DFT results

According to DFT-LDA, the (010) surface plane of Zn3Se2Te [Cc] (18.4 Å film) has a calculated E_g (direct) of 1.272 eV.